First-principles data

Compound  Space group  Theory  Energy of mixing from ZnSe and ZnTe in the F-43m structure [meV/atom]
Zn2TeSe  #115  PBE  22.70